Calculated properties

- an O vacancy in amorphous InGaZnO4 (cooled at 270 K/ps), 168-atom sample no. 6: r2SCAN (remark: a learned potential made the glass; not checked against measurements) average relative energy across all O sites, each only locally relaxed, with the most stable configuration found as zero, charge +2 1.55 eV, standard deviation of the energy over all O sites at charge +2, each only locally relaxed 0.71 eV
- non-crystalline In–Ga–Zn oxide with [In]:[Ga]:[Zn] = 2:2:1, Ga atom (bonded to 5 O; to 4 O without the defect; 2.66 Å from the defect) at interstitial H (charge -1; as a hydroxyl; nearest metals Zn at 2.3 Å, Zn at 2.4 Å, Ga at 2.7 Å, Zn at 2.7 Å and Ga at 2.7 Å): HSE06 on r2SCAN geometries (remark: such values missed their lab check; a learned potential made the glass; the structure isn't a minimum in HSE06; metals trap two of the electrons, and in HSE06 such forms are almost never as stable as charge +1) ⁷¹Ga quadrupole coupling constant (C_Q) -11.4 MHz